Computed values

alpha-GaN, B_Ga–Sc_Ga complex, charge 0, Cs symmetry, local vibrational mode: the 2nd highest of 6 | PBEsol at r2SCAN's lattice (remark: may lie within the host's longitudinal optical band) | harmonic wavenumber ν̃: 761 cm⁻¹
an extra Li atom in amorphous TaB2, relaxed from the largest voids, mean over sites | PBEsol on r2SCAN geometries (remark: not checked against measurements; a learned potential made the glass; the glass settled further at some sites) | E_sol (ref. bulk Li): -0.29 eV
α-cristobalite SiO2(101) surface with a coverage of 4.9 Cl/nm², etch step (*O)3SiCl + HF(g) + H2O(g) → (*O)2SiClF + *OH + H2O(g) (HF breaking the Si-O back bond, with H2O as the proton's relay), 1.63 nm² cell | r2SCAN+rVV10 (remark: this method missed its lab check on barriers; the product is barely a minimum) | reverse barrier from the adsorbed products: 0.00 eV
amorphous In-Ga oxide (In:Ga = 3:1), O atom (bonded to 2 In and 1 Ga; 3.17 Å from the defect) at interstitial H (charge -1; as H on metal; nearest metals In at 1.8 Å, In at 2.1 Å, In at 2.8 Å, In at 2.9 Å and In at 3.5 Å) | r2SCAN meta-GGA (remark: such values missed their lab check; a learned potential made the glass; usually not the lowest form at this charge) | ¹⁷O NMR quadrupolar coupling parameter C_Q: 4.91 MHz | EFG asymmetry parameter η: 0.63
amorphous multicomponent oxide with In, Ga and Zn cations in a mole ratio of 2:1:3, In atom (with a share of the trapped electrons; neighbours O at 2.09, 2.13, 2.30 and 2.39 Å; nearest metal Zn at 2.49 Å; 4.04 Å from the defect) at interstitial H (charge -1; as a hydroxyl; nearest metals In at 2.3 Å, In at 2.5 Å, Zn at 2.5 Å, Zn at 2.6 Å and Zn at 2.7 Å) | r2SCAN meta-GGA (remark: not checked against measurements; a learned potential made the glass; metals trap two of the electrons, and in HSE06 such forms are almost never as stable as charge +1; without the cell's charged background, about 0.2 eV higher per unit of positive charge; with the core hole its sign may differ) | initial-state contribution to the In 1s binding energy shift from the average over In atoms in the defect-free film: -0.17 eV | initial-state In 1s core-level binding energy shift relative to the same atom in the defect-free structure: -0.49 eV
sapphire (Al2O3), point defect Ta_i, charge +1, spin 1, about S6 symmetry, nucleus: Ta with 6 O at 2.15 Å and 2 Al at 2.30 Å, part of the defect and with the most spin | HSE06 hybrid DFT | N↑ − N↓ in the atom's Voronoi cell: 1.315 electrons | integrated s spin density inside the atomic PAW sphere: 0.121 electrons | p-projected spin magnetization within the atom's PAW sphere: -0.001 electrons | d-orbital spin population in the atom's PAW sphere: 1.313 electrons | f-orbital spin population in the atom's PAW sphere: 0.001 electrons
1T-PtS2 monolayer, free-standing, with one top-side S point vacancy and one Sr atom | rev-vdW-DF2 on r2SCAN+rVV10 geometries (remark: not checked against measurements; assumes that the spin changes freely) | activation energy for passing through the sheet from above, starting from the landing site: 2.86 eV | permeation barrier through the sheet from the lower side, relative to the adsorption site where the atom lands: 2.77 eV
gaseous SeO2F2, name: difluorodioxoselenium | G0W0@ωB97X-D3(BJ)//ωB97X-D3(BJ) | negative of the energy of occupied level 7 relative to vacuum, counted from the highest, degenerate levels grouped: 19.1 eV
amorphous In-Zn-O with In:Zn = 2:1, H atom (neighbours Zn at 1.81 Å (which has 3 O), In at 1.85 Å (4 O); nearest O at 2.52 and 2.64 Å) at interstitial H (charge -1; as H on metal; nearest metals Zn at 1.8 Å, In at 1.9 Å, Zn at 2.3 Å, Zn at 2.9 Å and In at 3.5 Å) | r2SCAN meta-GGA (remark: such values missed their lab check, which had only other elements; a learned potential made the glass; usually not the lowest form at this charge) | ²H quadrupole coupling constant C_Q: 0.059 MHz | EFG asymmetry parameter η: 0.23
Si(100)-(2×1):Cl with one Cl per dimer Si atom, one impact of a neutral 25 eV Ne atom, incident along the normal, on a line that passes 1.91 Å from Si 1.2 Å below the top and 0.14 Å from Si 2.5 Å below the top, slab at 0 K, depths below the host's highest atom, negative above it | r2SCAN molecular dynamics (remark: the slab is thin for this impact; one trajectory, not a mean) | depth of the projectile at t = 0.8 fs: -3.86 Å | depth of the projectile at t = 5 fs: -3.21 Å | depth of the projectile at t = 9.3 fs: -2.56 Å | depth of the projectile at t = 13.5 fs: -1.91 Å | depth of the projectile at t = 17.7 fs: -1.26 Å | depth of the projectile at t = 21.9 fs: -0.61 Å
hydroxylated (-111) surface of monoclinic HfO2 (2.3 terminal OH/nm², 2.3 bridging OH/nm², 2.3 H2O/nm²), Si atom (bonded to 3 C and Cl) of intact adsorbed SiMe3Cl, coverage 0.76 per nm² | HSE06 ΔSCF on r2SCAN+rVV10 geometries (remark: its lab check passed, but had no case like this) | Si 2p3/2 BE (vs. E_vac of the adsorbate-free surface, one-point calibration to experiment): 106.61 eV
cyclo[CCHCHCHCH] adsorbed on Al-terminated NiAl(100) | RPBE//rev-vdW-DF2 (remark: the same calculation in rev-vdW-DF2 missed its lab check) | formation energy ΔEf with respect to gaseous CH4 and H2: 5.93 eV
H_i in the interfacial region of HfSiO4 on Si(001), 0.2 Å into the amorphous HfSiO4 from interface 2, the lower (001) face of Si against HfSiO4, bonded to 2 Si at charge +1, bonded to 1 Si at charge -1 | HSE06 hybrid DFT (remark: one site in one model) | net spin magnetic moment in charge state +1: 0.00 Bohr magnetons | minimum bond length at the H atom (H–Si bond), charge state +1: 1.651 Å | IAO-based partial atomic charge on H at total charge +1: -0.14 e
Br on Al3Ti(110), Al-terminated and precovered with 8.6 Br adatoms/nm², 1.4 nm² cell | rev-vdW-DF2 (remark: this method missed its lab check on clean surfaces; the surface itself rearranges; the layer rearranges into a lower form than its reference; an adsorbed state may be short-lived; the layer has a lower arrangement that the search missed; may include a further rebuilding of the surface) | adsorption energy, with more negative values meaning stronger binding: -1.69 eV | change in adsorbate binding energy from the clean surface (positive = weakened, negative = strengthened): 1.53 eV
TaSi2 (P6222), point defect Ir_Si | r2SCAN meta-GGA | Ir Bader charge: -1.43 e | local magnetic moment on Ir: 0 Bohr magnetons | Ω_rel: 5.1 Å^3 | d_min(Ir-Si): 2.50 Å | d_min(Ir-Ta): 2.68 Å
the gas-phase silylation MoO2I2 + SiH2Cl2 → MoO2(SiHCl2)I + HI | CCSD(T)//ωB97X-D3(BJ) (remark: not checked against measurements; a species has a lower, rearranged form) | ΔH of reaction at 298 K: 121.9 kJ mol⁻¹